First-principles data

HSE06 run on AlBPN [#160] finished: calculated least direct gap = 2.55 eV
HSE06 run on Cs2Ag4CdFe6F26 [#8] finished: calculated least direct gap = 2.22 eV
HSE06 run on BaSr3Ti2Tc2O12 [#123] finished: calculated least direct gap = 2.58 eV
r²SCAN+rVV10 run on zinc aluminum tin oxide (ZnAl2SnO5) [#147] finished: calculated least direct gap = 1.58 eV
r²SCAN+rVV10 run on indium gallium antimonide (InGa3Sb4) [#5] finished: calculated least direct gap = 0.36 eV; vs experimental value: Ga0.75In0.25Sb (alloy, F-43m): band gap 0.5 eV (polycrystal, 300 K, electrical and optical)
r2SCAN run on aluminum tantalum oxide (Al2TaO5) [#14] finished: calculated least direct gap = 0.53 eV
HSE06 run on rock-salt MnO [Fm-3m] finished: calculated least direct gap = 3.66 eV
r²SCAN+U+rVV10 run on MoOBr3 [P42nm] finished: calculated least direct gap = 0.81 eV
HSE06 run on Pb2HfReO6 [C2/m] finished: calculated least direct gap = 1.56 eV
HSE06 run on chalcopyrite MgSnAs2 finished: calculated least direct gap = 1.30 eV, calculated band gap with spin-orbit coupling = 1.22 eV
HSE06 run on LiTiPtAl [F-43m] finished: calculated least direct gap = 2.14 eV, calculated band gap with spin-orbit coupling = 1.63 eV
r2SCAN run on La3O4F [P-1] finished: calculated least direct gap = 3.67 eV
HSE06 run on Zn3GaN3 [R3m] finished: calculated least direct gap = 0.95 eV
r²SCAN0 run on beryllium fluoride (BeF2) [#230] finished: calculated least direct gap = 11.43 eV, density = 2.26 g/cm³, energy above competing phases = 97 meV/atom; vs experimental value: BeF2 (amorphous): density 1.986 g/cm³ (298 K)
r²SCAN+U run on magnesium oxide (MgO) [#223], no spin finished: calculated least direct gap = 3.40 eV; vs experimental value: MgO (Fm-3m): band gap 7.8 eV (direct)
HSE06 run on ScNb(BO3)2 [#148] finished: calculated least direct gap = 2.17 eV
HSE06 run on Li4Mn3Sn2O9 [P63cm] finished: calculated least direct gap = 2.30 eV, density = 4.83 g/cm³, energy above competing phases = 40 meV/atom
HSE06 run on orthorhombic LiInSe2 finished: calculated least direct gap = 2.63 eV, density = 4.39 g/cm³, energy above competing phases = -82 meV/atom; vs experimental value: band gap 2.86 eV (orthorhombic, direct), density 4.47 g/cm³ (orthorhombic)
HSE06 run on Cu2MgSiSe4 [#82] finished: calculated least direct gap = 2.15 eV
HSE06 run on Li2BaI4 [I422] finished: calculated least direct gap = 4.65 eV
r²SCAN+U+rVV10 run on Fe3S2I5 [#82] finished: calculated least direct gap = 0.99 eV
HSE06 run on Ge [#122] finished: calculated least direct gap = 0.95 eV
HSE06 run on AlRuO4 [P2/c] finished: calculated least direct gap = 1.97 eV
r2SCAN run on Li2Ti2VN5 [P-1] finished: calculated least direct gap = 1.04 eV